Nb₂CrRu in Fm3̄m, #225 was studied in r2SCAN (remark: metallic, and in good metals electrons carry most of the heat), where its ratio of bulk to shear moduli (K/G) equals 2.49, its longitudinal wave speed cL equals 6.29 km/s, its transverse elastic wave velocity vt equals 3.22 km/s, its average speed of sound equals 3.60 km/s, its Debye temp. equals 433 K and its lower limit of lattice thermal conductivity equals 1.2 W/m-K.
CoC₂N₄H₂ in Pnnm, #58 was studied in r2SCAN, where its hole effective density of states (Nv) at 300 K equals 1.3e+20 cm^-3, its valence-band separation Ev1 − Ev2 within the VBM spin channel equals 0.04 eV and its energy separation between the spin-up and spin-down valence-band maxima equals 0.27 eV.
Within r2SCAN, MnIr₆Ga₅ in Immm, #71 is found to have a G of 93.9 GPa, a Young's modulus (Y) of 250 GPa, a ν of 0.33, a density of 15.6 g/cm3, a bulk modulus under hydrostatic loading of 243 GPa and an elastic anisotropy (universal index) of 0.08.
Within r2SCAN, AgScSe2 in P212121 is found to have a stiffness matrix element C44 of 26.1 GPa, a stiffness matrix element C55 of 30.6 GPa and a stiffness matrix element C66 of 23.8 GPa.
Within r2SCAN, VCo3Ni12 in P4/mmm is found to have a per-atom electron population of the occupied V(3d) states of 4.0, an EF-referenced center of mass of the occupied V 3d partial DOS of -2.80 eV, a per-atom electron population of the occupied Co(3d) states of 7.7, an EF-referenced center of mass of the occupied Co 3d partial DOS of -3.12 eV, a per-atom electron population of the occupied Ni(3d) states of 8.8 and an EF-referenced center of mass of the occupied Ni 3d partial DOS of -2.41 eV.
Fe₃Pd₁₂Pt in P4/mmm, #123 was studied in r²SCAN with spin–orbit coupling, where its orbital contribution to the Pt magnetic moment with spins oriented along the c axis equals 0.086 μ_B and its m_orb(Pt) for M ∥ [110] equals 0.101 μ_B.
FePt₈Ga₂ in C2/m, #12 was studied in r2SCAN, where its μ_Fe equals 3.47 μ_B.
KGaH₄ in P4₂/nmc, #137 was studied in r2SCAN, where its energy above the convex hull equals 12 meV per atom, its cohesive energy per atom equals 2.41 eV/atom and its density equals 2.01 g/cm3.
KLiSnF₆ in P3̄1c, #163 was studied in r2SCAN, where its mean atomic volume equals 15.6 Å^3/atom.
GdI₄ in C2/m, #12 was studied in r²SCAN+rVV10, where its nearest-neighbour I–I distance equals 2.67 Å and its Gd–I nearest-neighbor distance equals 3.04 Å.
Within r²SCAN+U, MnTe₂O₅ in P4₂/nbc, #133 is found to have a per-atom electron population of the occupied O(2p) states of 5.0 and a VBM-referenced center of mass of the occupied O 2p partial DOS of -3.94 eV.
Within r²SCAN+rVV10, RbK₅I₆ in C2/m, #12 is found to have an average atomic basin volume of rubidium from Bader analysis of 29.7 Å^3, an average atomic basin volume of potassium from Bader analysis of 23.1 Å^3 and an average atomic basin volume of iodine from Bader analysis of 63.4 Å^3.
Within r²SCAN+rVV10, GeSbTe in Pnna, #52 is found to have a Ge–Te nearest-neighbor distance of 2.58 Å and a Ge–Sb nearest-neighbor distance of 2.66 Å.
Within r2SCAN, MgZr5Sn3 in P63/mcm is found to have a magnetic moment per atom of 0.04 μ_B/atom.
MgZnNiTi₃O₉ in P3, #143 was studied in r²SCAN+U, where its B0 equals 191 GPa.
Within r2SCAN, TaSb3O8 in Pc is found to have a calculated volume deformation potential of the minimum direct band gap of -0.53 eV and a bulk modulus under hydrostatic loading of 91.1 GPa.